MoSn2 (P6_222) by PBE -> energy of formation 0.2 eV per atom
Sn2Ge3Si7 (P3m1) by AM05 (remark: doubtful: it includes the strain energy of another functional's geometry) -> energy of formation 0.1 eV per atom
KLiNb2Se4 (P-3m1) by LDA (remark: doubtful: it includes the strain energy of another functional's geometry) -> energy of formation -1.1 eV per atom
Pb2BiNbO6 (P4/mmm) by r2SCAN (remark: doubtful: it includes the strain energy of another functional's geometry) -> energy of formation -1.6 eV per atom
L12 Ni3Pd by SevenNet-l3i5 (machine-learned potential) -> energy of formation 0.0 eV per atom
Ba2TiNbS6 (P-3m1) by LDA -> energy of formation -1.8 eV per atom
SnSi7 (Pm) by MACE-MPA-0 (machine-learned potential) -> energy of formation 0.1 eV per atom
Pb4SSe2Te (Pm) by MS2 (remark: doubtful: it includes the strain energy of another functional's geometry) -> energy of formation -0.5 eV per atom
La2HgGeO6 (P4/mmm) by PBEsol -> energy of formation -2.0 eV per atom
LaHfNO2 (Pmma) by MACE-MPA-0+D3(BJ) (machine-learned potential) -> energy of formation -2.9 eV per atom
ThNi2 (Fd-3m) by SevenNet-0 (machine-learned potential) -> energy of formation -0.4 eV per atom
NiCoB2 (Pmn21) by SevenNet-l3i5 (machine-learned potential) -> energy of formation -0.3 eV per atom